{"formula": "OTa6", "sg": "C2/m", "xc": "BEEF-vdW", "cell volume per atom [Å³ per atom]": 17}
{"formula": "Ta2Ir", "sg": "I4/mmm", "case": "on the lattice of Zr2Ir", "xc": "HSE06", "minimum optical phonon frequency ω_min at the Γ point (imaginary modes negative) [cm⁻¹]": -73.12}
{"formula": "V7Ir", "sg": "I4/mmm", "xc": "PBEsol", "calculated energy gap [eV]": 0.0}
{"formula": "Rb2I2BrCl", "sg": "P-1", "case": "2 + 2 superlattice", "xc": "r2SCAN", "formation energy per atom [eV/atom]": -1.5}
{"formula": "CuGaTa4", "sg": "I422", "xc": "LDA", "cell volume per atom [Å³ per atom]": 16}
{"formula": "Hg2MgTe8Zn5", "sg": "P3m1", "xc": "TASK", "calculated energy gap [eV]": 1.2}
{"formula": "C2Nb3Sb2Ta", "sg": "P3m1", "xc": "LDA", "remark": "doubtful: it includes the strain energy of another functional's geometry", "formation energy per atom [eV/atom]": -0.5}
{"formula": "W5Ag", "sg": "Cmmm", "xc": "PBEsol", "remark": "without LO-TO splitting", "highest optical phonon frequency at Γ [cm⁻¹]": 205}
{"formula": "In2MgS3Se", "sg": "P1", "case": "ε_[100] = +2.4%, uniaxial", "xc": "r2SCAN", "cell volume per atom [Å³ per atom]": 27}
{"formula": "LiCuInAlTe4", "sg": "I-4", "case": "+3% uniaxial strain along [110], other dimensions held", "xc": "HSEsol", "calculated energy gap [eV]": 1.9}
{"formula": "Al5Cu2Ru3", "sg": "P2/m", "xc": "r2SCAN+rVV10", "cell volume per atom [Å³ per atom]": 13}
{"formula": "Br5CaITh", "sg": "P1", "xc": "HSE06+D3(BJ)", "K_0 [GPa]": 18}